We ran r²SCAN on an interface-adjacent O vacancy for o-HfO2(100) on a-Al2O3 (distance to interface 2 = 1.0 Å, in a-Al2O3, nearest neighbors 2 × Al, 1 × Hf) (remark: one site in one model; shallow levels aren't counted; a lower structure may be missing) and found that its most stable charge state for EF at the valence band maximum of orthorhombic HfO2 is 2 e and its q_stable at EF = E_CBM of orthorhombic HfO2 is 0.00 e.